IrSnCa2O6 (space group #14) by r2SCAN with the gap of HSE06, with independent particles → film's extinction coefficient k at 248 nm 0.47, film's refractive index n at 248 nm 2.00
TaLaBa2O6 (space group #12) by r2SCAN0 → net moment 0.00 μB per atom
MAX-phase AlHf2C by LDA → energy of formation -0.74 eV per atom
LaHg2 (space group P6/mmm) by r2SCAN → energy of formation -0.58 eV per atom
Cu3Li2 (space group #2), (001)-oriented surface by r2SCAN → surface energy 0.93 J/m²
InHgCuTe3 (space group #20), temperature: 300, mass of: Cu, mass: 157.7 by Boltzmann equation in r2SCAN, with Cu's mass set to 157.7 → mean width of the phonons, as a share of their frequency, at 300 K by the Boltzmann equation in r2SCAN, with one element's mass changed 3.34 %, share of the lattice thermal conductivity that is tunnelling between modes at 300 K by the Boltzmann equation in r2SCAN, with one element's mass changed 5.15 %, share of the heat-carrying phonons' scattering that is by four-phonon collisions at 300 K by the Boltzmann equation in r2SCAN, with one element's mass changed 31.8 %, free path beyond which half of the heat is carried at 300 K by the Boltzmann equation in r2SCAN, with one element's mass changed 95.5 nm
Ni12Mn3Nb (space group #123) by r2SCAN (remark: the magnetic order is undecided) → net moment 0.00 μB per atom
SnHgAg2TeSe3 (space group #1), temperature: 300 by Boltzmann equation in r2SCAN → mean width of the phonons, as a share of their frequency, in r2SCAN at 300 K 9.4 %
2H-cuprous aluminate by HSE06, without spin-orbit coupling → calculated band gap in the photodiode 3.48 eV
BeLi2I4 (space group #121), (001)-oriented surface by r2SCAN+rVV10 → surface energy 0.25 J/m²
AgAl3As2Te2 (space group P-4m2) by r2SCANh → electronic permittivity 7.58, lowest optical vibration at Γ 35 cm⁻¹, highest vibration at Γ, with the longitudinal shift 384 cm⁻¹
perovskite calcium tin oxide by HSE06 → calculated least direct gap 4.28 eV
zinc metagermanate ilmenite, temperature: 300 by HSE06 → lattice thermal conductivity in its best direction at 300 K by the Boltzmann equation in HSE06 10.09 W/(m K), mean lattice thermal conductivity with one isotope of each element at 300 K by the Boltzmann equation in HSE06 9.01 W/(m K), share of the heat-carrying phonons' scattering that is by four-phonon collisions at 300 K by the Boltzmann equation in HSE06 10.8 %, free path beyond which half of the heat is carried at 300 K by the Boltzmann equation in HSE06 37.7 nm, lattice thermal conductivity along a at 300 K by the Boltzmann equation in HSE06 10.09 W/(m K), lattice thermal conductivity along b at 300 K by the Boltzmann equation in HSE06 10.09 W/(m K)
TaRuSr2O6 (space group #14) by r2SCAN → volume 12.6 Å³ per atom
ZnGeAsP (space group #24) by DD-RSH-CAM with spin-orbit coupling → calculated excess of the least direct gap over the band gap by DD-RSH-CAM 0.04 eV
ordered Mg0.5Zn0.5S (space group #122) by HSE06 → calculated band gap 3.88 eV
SnLiI3 (space group #36) by HSE06+D3 → highest vibration at Γ, without the longitudinal shift, in HSE06 335 cm⁻¹, share of the strongest infrared line in the strength of all, in HSE06 23 %, strength of the strongest infrared line in HSE06 227 km/mol per formula unit, strength per volume of all the infrared lines in HSE06 5.40 km/mol per Å³, frequency of the strongest infrared line in HSE06 333 cm⁻¹
Ge3P4 (space group #215), (110)-oriented surface by r2SCAN → surface energy 0.77 J/m²
MgKAsO4 (space group #148) by r2SCAN → electronic permittivity by r2SCAN 2.51
Mn5PdS8 (space group C2/m) by r2SCAN (remark: the magnetic order is undecided) → net moment 0.00 μB per atom
Ba8P5Br (space group #82), (110)-oriented surface by r2SCAN+rVV10 → surface energy 0.63 J/m²
Sn4MnTi (space group #180) by r2SCAN → density 7.33 g/cm³, energy above competing phases 36 meV/atom, cohesive energy 3.60 eV/atom, states at Fermi level 0.43 per eV per atom
Al9Co3Nd2 (space group #63) by PBEsol → energy of formation -0.53 eV per atom
ScGaN2 (space group Pna21) by r2SCAN → Debye mean of the sound speeds 4.01 km/s, highest sound speed in any direction 7.68 km/s, lowest sound speed in any direction 2.90 km/s, acoustic impedance of a polycrystal 33.7 MRayl, least lattice thermal conductivity at 300 K by Cahill's model 1.19 W/(m K)